Calculated properties

Formula, Symmetry, System, Functional, Remark, Result, expt.
sperrylite (PtAs₂), -, positive charge carriers (holes), r2SCAN + spin-orbit coupling, "The undoped crystal's own electrons and holes change the coefficient by 10 μV/K or more up to 10¹⁹ per cm³ at 600 K and up to 10¹⁹ at 900 K, and the second set's often at heavier doping and lower temperature too. Those values hang on the gap, and on giving electrons and holes the same relaxation time. r2SCAN usually makes a gap too narrow. HSE06 gives these bands a gap of 0.64 eV", highest power factor over relaxation time (300 K) 27 ×10¹⁰ W/(m K² s); highest power factor over relaxation time (600 K) 74 ×10¹⁰ W/(m K² s); highest power factor over relaxation time (900 K) 120 ×10¹⁰ W/(m K² s), -
Lu₂CCl₂, "R3̄m, no. 166", -, r2SCAN + spin-orbit coupling, "The undoped crystal's own electrons and holes change the coefficient by 10 μV/K or more up to 10¹⁹ per cm³ at 900 K, and the second set's often at heavier doping and lower temperature too. Those values hang on the gap, and on giving electrons and holes the same relaxation time. r2SCAN usually makes a gap too narrow. HSE06 gives these bands a gap of 1.68 eV", undoped Seebeck coefficient (600 K) -683 μV/K; undoped Seebeck coefficient (900 K) -447 μV/K, -
ordered Hg₀.₅Zn₀.₅S, "Pmc2₁, no. 26", -, r2SCAN, -, mean on site force constant (Hg) 71 N/m; mean on site force constant (Zn) 102 N/m; mean on site force constant (S) 131 N/m, -
o-SiP₂, "Pbam, no. 55", evaluated at temperature T = 600 K, r2SCAN+rVV10, -, lattice thermal conductivity (a) 5.5 W/(m K); lattice thermal conductivity (b) 1.1 W/(m K); lattice thermal conductivity (c) 40 W/(m K), -
C40 CrSi₂, "P6₂22, no. 180", -, r2SCAN, -, mean on site force constant (Cr) 306 N/m; mean on site force constant (Si) 215 N/m, -
intermetallic Ag₂Al₅, "R3̄m, no. 166", -, r2SCAN, -, plasma energy 8.0 eV; root mean square Fermi speed 1.08 ×10⁶ m/s; states of both spins at Fermi level 0.34 per eV per atom; electron phonon coupling lambda 0.42; transport electron phonon coupling 0.41; phonon energy below which half of the transport coupling lies 24 meV, -
silver copper vanadium oxide AgCuVO₄, "I4̄, no. 82", -, r2SCAN, -, mean on site force constant (Ag) 57 N/m; mean on site force constant (Cu) 180 N/m; mean on site force constant (V) 682 N/m; mean on site force constant (O) 218 N/m, -
palmierite-type Ba₃Nb₂O₈, -, positive charge carriers (holes), HSE06 + spin-orbit coupling, -, Seebeck coefficient at 900 K (doping 1e+18 per cm³) 865 μV/K; Seebeck coefficient at 900 K (doping 1e+19 per cm³) 667 μV/K; Seebeck coefficient at 900 K (doping 1e+20 per cm³) 468 μV/K; Seebeck coefficient at 900 K (doping 1e+21 per cm³) 270 μV/K, -
Sr6SeS5, C2/m, electrons, r2SCAN + spin-orbit coupling, -, highest power factor over relaxation time (300 K) 10 ×10¹⁰ W/(m K² s); highest power factor over relaxation time (600 K) 28 ×10¹⁰ W/(m K² s); highest power factor over relaxation time (900 K) 49 ×10¹⁰ W/(m K² s), -
CaTa4O11, P6322, -, r2SCAN, -, strongest Raman line 148 cm-1; strongest Raman line percent of area 16; strongest Raman line efficiency 120 ×10⁻⁹ per cm per sr; total Raman efficiency 770 ×10⁻⁹ per cm per sr; mean electronic permittivity 4.74, -
intermetallic SmCuSn, "P6₃mc, no. 186", -, r2SCAN + spin-orbit coupling, "The undoped crystal's own electrons and holes change the coefficient by 10 μV/K or more up to 10²⁰ per cm³ at 300 K, up to 10²⁰ at 600 K and up to 10²¹ at 900 K, and the second set's often at heavier doping and lower temperature too. Those values, of which some even have their sign reversed, hang on the overlap, and on giving electrons and holes the same relaxation time. r2SCAN can close a real gap. In the DFT code and without spin-orbit coupling, HSE06 gives these bands no gap", "undoped Seebeck coefficient (a, 300 K) -16 μV/K; undoped Seebeck coefficient (a, 600 K) -26 μV/K; undoped Seebeck coefficient (a, 900 K) -30 μV/K; undoped Seebeck coefficient (c, 300 K) -25 μV/K; undoped Seebeck coefficient (c, 600 K) -43 μV/K; undoped Seebeck coefficient (c, 900 K) -48 μV/K", -
zinc beryllium telluride ZnBe₃Te₄, "P4̄3m, no. 215", evaluated at temperature T = 300 K, r2SCAN, -, frequency below which heat is carried in 100 nm grains (50%) 78 cm-1; frequency below which heat is carried in 100 nm grains (90%) 129 cm-1, -
Mg₃(BO₃)₂, "Pnnm, no. 58", -, r2SCAN, -, electronic permittivity 2.75; ionic permittivity 4.35; refractive index 1.66; birefringence 0.019; reflectance below the gap 0.061; electronic polarisability 8.97 Å³ per formula unit, "refractive index = 1.6537 (at 589 nm, middle principal value, 298 K)"
hafnium niobium oxide HfNbO₄, "I4₁md, no. 109", -, PBEsol+U, without LO-TO splitting, highest zone-center phonon frequency 786 cm-1, -
Cs3Sc2Cl9, R-3c, -, r2SCAN+rVV10, -, highest phonon frequency 384 cm-1; highest longitudinal phonon frequency at gamma 384 cm-1; mean phonon frequency 147 cm-1; Debye temperature of the mean phonon frequency 281 K; widest phonon gap 33 cm-1; zero point energy 27.3 meV/atom, -
SrRuO3, Pnma, -, r2SCAN, -, mean phonon frequency (Sr) 134 cm-1; mean phonon frequency (Ru) 241 cm-1; mean phonon frequency (O) 383 cm-1, -